First-principles data

compound, space group, method, result, expt.
Zn3SnO2N2, Pm, r²SCAN, cell volume per atom 12.8 Å³/atom, -
Au3NbTe4, P-42m, r2SCAN+rVV10, calculated band-gap energy 0.13 eV, -
RbMn4P3, P4/mmm, r2SCAN+rVV10, total magnetic moment per atom 0.00 μB per atom, -
ordered Mg0.8Zn0.2Zr, P4/mmm, r²SCAN, E_f -0.07 eV/atom, -
Li2Fe3Ni9Si4P3, P-6, r²SCAN, decomposition energy ΔE_d (compound minus competing phases) 28 meV atom⁻¹; D(E_F) 0.35 per eV per atom, -
Li2Ba2TeO6, R-3m, HSE, total magnetic moment per atom 0.00 μB per atom, -
InGaI2, Pmma, r2SCAN with spin-orbit coupling, spin splitting at the top of the valence band with the r2SCAN meta-GGA 0.000 meV; Rashba parameter at the VBM (r2SCAN) 0.00 eV Å; r²SCAN spin-splitting energy ΔE at the CBM 0.000 meV; r2SCAN Rashba coefficient α_R at the CBM 0.00 eV Å; valence-band-edge valley splitting calculated with r²SCAN 0.000 meV, -
KIrB, P6_3/mmc, r²SCAN, total magnetic moment per atom 0.00 μB per atom, -
Ti2Co3Si, R-3m, r²SCAN, cell volume per atom 12.1 Å³/atom, -
Na3ZrF6, C2/m, r²SCAN, largest atom-resolved magnetic moment 0.34 μB; saturation magnetic polarisation J_s 0.00 T; energy advantage of parallel spin alignment over the best alternative arrangement -8 meV per magnetic atom, -
La3Fe2Ni13, Cmmm, r²SCAN, crystallographic density D_x 8.34 g cm⁻³; decomposition energy ΔE_d (compound minus competing phases) 6 meV atom⁻¹; cohesive energy of the solid 4.75 eV/atom; D(E_F) 0.58 per eV per atom, -
CsMn2F6, Pmmm, r2SCAN+U, largest atom-resolved magnetic moment 4.22 μB; saturation magnetic polarisation J_s 0.00 T; energy advantage of parallel spin alignment over the best alternative arrangement -14.8 meV per magnetic atom, -
Rb2CoI4, P2_1/m, GGA-PBE, crystallographic density D_x 3.77 g cm⁻³; decomposition energy ΔE_d (compound minus competing phases) 4 meV atom⁻¹; cohesive energy of the solid 2.60 eV/atom, "density = 4.02 g/cm³ (Sr2GeS4 type, single crystal, measured density)"
MnAl3O6, P1, r2SCAN+U, incompressibility 234 GPa, -
CsCuHgSe2, I-4m2, r2SCAN+rVV10, total magnetic moment per atom 0.00 μB per atom, -
O2-LiCoO2, P63mc, r²SCAN, total magnetic moment per atom 0.00 μB per atom, -